DFT results

Q: What does MACE-MPA-0 (machine-learned potential) give for Sn₅Si₉ [R3m, #160] (remark: without LO-TO splitting)?
A: The highest optical phonon frequency at Γ is 400 cm^-1.

Q: What does PBE+U give for RbKMnF5 [C2/m]?
A: The total magnetic moment per atom is 0.50 μB/atom.

Task: estimate the PBE result for Fe₂Ir₃B [P4₃32, #212].
Answer: E_form 0.00 eV atom⁻¹

Q: What does MACE-MPA-0 (machine-learned potential) give for TaNb2W3C5 [Cm] (+2% biaxial strain in the (010) plane)?
A: The E_strain is 12.08 meV per atom and the average of the two in-plane principal stresses (tension taken as positive) is 7.913 GPa.

Task: estimate the PBE+D3(BJ) result for CuSnO₂ [P4mm, #99].
Answer: volume 15.3 Å³/atom

Task: estimate the PBEsol result for Ge3SSeTe [P3m1].
Answer: theoretical E_g (direct) 0.353 eV

Q: What does PBEsol+D3(BJ) give for In₂Ga₂SSe₃ [P3m1, #156] (remark: doubtful: it includes the strain energy of another functional's geometry)?
A: The E_form is -0.49 eV atom⁻¹.

Q: What does HSE03 give for GaAlNAs [P3m1, #156] (on the lattice of GaAlNP)?
A: The theoretical band gap is 0.00 eV.